Calculated properties

PBEsol run on tetragonal gadolinium ditelluride in P4/nmm, (100)-oriented surface, 6.6 Å thin film finished: magnetic moment per atom = 2.29 Bohr magnetons per atom
BEEF-vdW run on MnFe4 in P-1 finished: magnetic moment per atom = 1.88 Bohr magnetons per atom
LDA run on L12 Fe3Ge, (111)-oriented surface, 8.3 Å thin film finished: magnetic moment per atom = 1.69 Bohr magnetons per atom
r2SCAN+rVV10 run on cubic manganese(II) hexafluorotitanate in Fm-3m, (001)-oriented surface, 15.8 Å thin film finished: magnetic moment per atom = 0.62 Bohr magnetons per atom
r²SCAN run on tetragonal Ni2PdCo in P4/mmm finished: magnetic moment per atom = 0.92 Bohr magnetons per atom
r²SCAN run on DyVO4 in I41/amd finished: magnetic moment per atom = 0.83 Bohr magnetons per atom
LDA+U run on Rb2CdNiF6 in Fm-3m (remark: not the ground state) finished: magnetic moment per atom = 0.20 Bohr magnetons per atom
r²SCAN run on tetragonal MnWTa2 in P4/mmm, (110)-oriented surface, 4.4 Å thin film finished: magnetic moment per atom = 0.68 Bohr magnetons per atom